DFT results

crystal & symmetry & case & functional & remark & isotropic ¹³C hyperfine coupling a [MHz] & axial ¹³C hyperfine coupling b (A∥ = a + 2b) [MHz] \\
\hline
4H-SiC & P63mc & Ga on Si's site next to Sc on Si's site, 4H polytype, charge -1, spin 1/2, on the hexagonal site of Si and the quasi-cubic site of Si, about Cs symmetry, nucleus: C with 3 Si at 1.84 to 1.85 Å and 1 Ga at 1.98 Å, 3.11 Å from the atom with the most spin, mean of 2 alike & r2SCAN on HSE06 geometries & in a test radical the isotropic part was over 25% off the all-electron value & 6.01 & 3.62 \\